Calculated properties

AlMn₃Ti₄ in #123; DFT (r2SCAN); average interband contribution to Im(ε) in the 800–2500 nm range: 32
Pd₂YSi in #62; DFT (r2SCAN); average interband contribution to Im(ε) in the 800–2500 nm range: 31
Al₁₀Fe₂Hf in #63; DFT (r2SCAN); average interband contribution to Im(ε) in the 800–2500 nm range: 44
AuAgPd in #107; DFT (r2SCAN); average interband contribution to Im(ε) in the 800–2500 nm range: 17
MoCrRh2 in I4/mmm; DFT (r2SCAN); average interband contribution to Im(ε) in the 800–2500 nm range: 54
Au8Si in I4/mmm; DFT (r2SCAN); average interband contribution to Im(ε) in the 800–2500 nm range: 50
Pt₂PdNi in #166; DFT (r2SCAN); average interband contribution to Im(ε) in the 800–2500 nm range: 55
Bi2Se in P-3m1; r2SCAN+rVV10; average interband contribution to Im(ε) in the 800–2500 nm range: 18
GaCu₄Y₂Si₃ in #115; DFT (r2SCAN); average interband contribution to Im(ε) in the 800–2500 nm range: 24
CrWV in #63; DFT (r2SCAN); average interband contribution to Im(ε) in the 800–2500 nm range: 47
CaPdAlSi2 in I-4m2; DFT (r2SCAN); average interband contribution to Im(ε) in the 800–2500 nm range: 12
Al₃ZnHf₃ in #12; DFT (r2SCAN); average interband contribution to Im(ε) in the 800–2500 nm range: 25
GaRh₄MgSc₂ in #123; DFT (r2SCAN); average interband contribution to Im(ε) in the 800–2500 nm range: 38
ScHfPd4 in C2/m; DFT (r2SCAN); average interband contribution to Im(ε) in the 800–2500 nm range: 28
Al₆NiY in #123; DFT (r2SCAN); average interband contribution to Im(ε) in the 800–2500 nm range: 36
CuFe₄Ti₅ in #123; DFT (r2SCAN); average interband contribution to Im(ε) in the 800–2500 nm range: 31